First-principles data

Crystal; Space group; Method; Result
Nb2WSe2S4; Cm; r²SCAN+rVV10; elastic constant (C46) 0.7 GPa
Y6SnTe2Se3; C2/m; r²SCAN+rVV10; "elastic constant (C11) 123 GPa; elastic constant (C12) 37.2 GPa; elastic constant (C13) 55.7 GPa; elastic constant (C22) 123 GPa; elastic constant (C23) 55.7 GPa; elastic constant (C33) 112 GPa"
Ag5F7; P-1; r²SCAN; "elastic constant (C11) 74.3 GPa; elastic constant (C12) 69.1 GPa; elastic constant (C13) 55.9 GPa; elastic constant (C22) 81.3 GPa; elastic constant (C23) 60.0 GPa; elastic constant (C33) 88.3 GPa"
Zr4NbC5; I4/mmm; r²SCAN; "elastic constant (C11) 483 GPa; elastic constant (C12) 135 GPa; elastic constant (C13) 112 GPa; elastic constant (C33) 518 GPa; elastic constant (C44) 177 GPa; elastic constant (C66) 197 GPa"
CsBiCl14; P1; r²SCAN+rVV10; "elastic constant (C45) -0.1 GPa; elastic constant (C46) -0.3 GPa; elastic constant (C56) 0.0 GPa"
ilmenite-type cobalt(II) titanate; -; r²SCAN+U; elastic constant (C15) 2.1 GPa
Ba2NbMoN5; Cmc21; r²SCAN; "elastic constant (C11) 214 GPa; elastic constant (C12) 67.6 GPa; elastic constant (C13) 40.8 GPa; elastic constant (C22) 110 GPa; elastic constant (C23) 83.9 GPa; elastic constant (C33) 113 GPa"
InAl4Te7; Pmn21; r²SCAN+rVV10; "elastic constant (C11) 42.1 GPa; elastic constant (C12) 12.4 GPa; elastic constant (C13) 7.3 GPa; elastic constant (C22) 44.3 GPa; elastic constant (C23) 2.6 GPa; elastic constant (C33) 45.6 GPa"
β-iron disilicide; -; r²SCAN; "elastic constant (C11) 369 GPa; elastic constant (C12) 98.4 GPa; elastic constant (C13) 77.4 GPa; elastic constant (C22) 418 GPa; elastic constant (C23) 117 GPa; elastic constant (C33) 411 GPa"
TiNb2Mo6; P-1; r²SCAN; "elastic constant (C44) 95.9 GPa; elastic constant (C55) 105 GPa; elastic constant (C66) 103 GPa; elastic constant (C14) 1.1 GPa; elastic constant (C15) 0.7 GPa; elastic constant (C16) 0.1 GPa"
FeInCrF6; C2; r²SCAN+U; "elastic constant (C11) 69.5 GPa; elastic constant (C12) 49.5 GPa; elastic constant (C13) 25.1 GPa; elastic constant (C22) 65.4 GPa; elastic constant (C23) 26.8 GPa; elastic constant (C33) 39.0 GPa"
IrSiTe; P21/c; r²SCAN; elastic constant (C46) -26.4 GPa